Task: estimate the r2SCAN result for SrCu2Sb2 (I4/mmm).
Answer: average Bader volume of Sr 20.1 Å^3, average Bader volume of Cu 16.4 Å^3 and average Bader volume of Sb 31.1 Å^3

Task: estimate the r2SCAN result for CaMgGa<sub>3</sub> (I-4m2).
Answer: average Bader volume of Ca 15.1 Å^3, average Bader volume of Mg 6.8 Å^3 and average Bader volume of Ga 27.1 Å^3

Task: estimate the r2SCAN result for Sc5Al (Cmmm).
Answer: average Bader volume of Sc 19.3 Å^3 and average Bader volume of Al 37.4 Å^3

Task: estimate the r²SCAN+rVV10 result for LaAc3S6 (R-3).
Answer: average Bader volume of La 21.2 Å^3, average Bader volume of Ac 26.4 Å^3 and average Bader volume of S 37.2 Å^3

Task: estimate the r²SCAN+rVV10 result for PbSe (P63mc).
Answer: average Bader volume of Pb 26.0 Å^3 and average Bader volume of Se 33.1 Å^3

Task: estimate the r²SCAN+rVV10 result for RbKCdCl4 (I4mm).
Answer: average Bader volume of Rb 28.8 Å^3, average Bader volume of K 23.3 Å^3, average Bader volume of Cd 15.0 Å^3 and average Bader volume of Cl 33.9 Å^3

Q: What does r²SCAN+rVV10 give for C<sub>18</sub>H<sub>12</sub>N<sub>2</sub>NiO<sub>4</sub> (C2/m)?
A: The average Bader volume of N is 12.7 Å^3, the average Bader volume of H is 6.7 Å^3, the average Bader volume of Ni is 9.0 Å^3, the average Bader volume of C is 10.7 Å^3 and the average Bader volume of O is 15.7 Å^3.

Task: estimate the r2SCAN result for Ca<sub>2</sub>PdAl<sub>12</sub> (P4/nbm).
Answer: average Bader volume of Ca 14.6 Å^3, average Bader volume of Pd 34.1 Å^3 and average Bader volume of Al 19.0 Å^3

Task: estimate the r2SCAN result for Ca<sub>2</sub>MgAg<sub>3</sub>Ga<sub>4</sub> (P-4m2).
Answer: average Bader volume of Ca 14.9 Å^3, average Bader volume of Mg 7.2 Å^3, average Bader volume of Ag 25.8 Å^3 and average Bader volume of Ga 23.4 Å^3

Task: estimate the r2SCAN result for Zr<sub>3</sub>Cu<sub>2</sub>Si<sub>4</sub> (C2/m).
Answer: average Bader volume of Zr 14.4 Å^3, average Bader volume of Cu 14.1 Å^3 and average Bader volume of Si 17.6 Å^3

Q: What does r2SCAN give for NbRuRhSn (I-4m2)?
A: The average Bader volume of Nb is 13.2 Å^3, the average Bader volume of Ru is 17.6 Å^3, the average Bader volume of Rh is 17.3 Å^3 and the average Bader volume of Sn is 16.2 Å^3.

Task: estimate the r²SCAN+U result for Ca<sub>2</sub>LaTi<sub>2</sub>O<sub>7</sub> (I4/mmm).
Answer: average Bader volume of Ca 12.4 Å^3, average Bader volume of La 17.6 Å^3, average Bader volume of Ti 6.8 Å^3 and average Bader volume of O 13.3 Å^3

Task: estimate the r²SCAN+rVV10 result for Mg5GeBr12 (C2/m).
Answer: average Bader volume of Mg 5.9 Å^3, average Bader volume of Ge 17.1 Å^3 and average Bader volume of Br 36.5 Å^3

Q: What does r2SCAN give for Ce<sub>3</sub>B<sub>2</sub>N<sub>4</sub> (Immm)?
A: The average Bader volume of Ce is 17.7 Å^3, the average Bader volume of B is 5.3 Å^3 and the average Bader volume of N is 13.2 Å^3.

Q: What does r²SCAN+U give for CsRb<sub>2</sub>NpCl<sub>6</sub> (P2<sub>1</sub>/c)?
A: The average Bader volume of Cs is 39.1 Å^3, the average Bader volume of Rb is 29.9 Å^3, the average Bader volume of Np is 21.1 Å^3 and the average Bader volume of Cl is 38.2 Å^3.

Q: What does r2SCAN give for SrY<sub>5</sub>Zn<sub>6</sub> (Cmmm)?
A: The average Bader volume of Sr is 19.4 Å^3, the average Bader volume of Y is 18.0 Å^3 and the average Bader volume of Zn is 28.7 Å^3.